Calculated properties

Q: What does r2SCAN give for rhombohedral Hf4N3 (space group R-3m) (biaxially strained by -3% in the (0001) plane)?
A: The out-of-plane strain ε⊥ for the (0001) orientation is 1.944 %.

Q: What does r²SCAN+rVV10 give for trigonal GaSnAgF6 (space group P3) (biaxially strained by +1.5% in the (0001) plane)?
A: The out-of-plane strain ε⊥ for the (0001) orientation is -1.293 %.

Task: estimate the r²SCAN+D3(BJ) result for trigonal TiHf4S5Se5 (space group P3m1) (biaxially strained by +1% in the (0001) plane).
Answer: out-of-plane strain ε⊥ for the (0001) orientation -0.459 %

Task: estimate the r2SCAN result for W2MoSiC4 (space group P3m1) (-2% biaxial strain in the (0001) plane).
Answer: out-of-plane strain ε⊥ for the (0001) orientation 1.462 %

Q: What does r2SCAN give for trigonal Hg4Cd2S3Se3 (space group P3m1) (biaxially strained by +2.4% in the (0001) plane)?
A: The out-of-plane strain ε⊥ for the (0001) orientation is -2.138 %.

Q: What does r2SCAN give for trigonal TiK2N2 (space group P-3m1) (biaxially strained by -2.4% in the (0001) plane)?
A: The out-of-plane strain ε⊥ for the (0001) orientation is 0.475 %.

Q: What does PBEsol give for rhombohedral Ga2NiFe4 (space group R-3m) (biaxially strained by -1.5% in the (0001) plane)?
A: The out-of-plane strain ε⊥ for the (0001) orientation is 0.962 %.

Task: estimate the PBEsol result for rhombohedral Cr2Se3 (biaxially strained by -3% in the (0001) plane).
Answer: out-of-plane strain ε⊥ for the (0001) orientation 2.769 %